First-principles data

Task: estimate the DFT (r2SCAN) result for a (310)-oriented Co4P6N12S surface in I-43m.
Answer: specific surface energy 2.10 J/m^2

Task: estimate the DFT (r2SCAN) result for a (111)-oriented NaMgPtSn surface in F-43m.
Answer: specific surface energy 0.51 J/m^2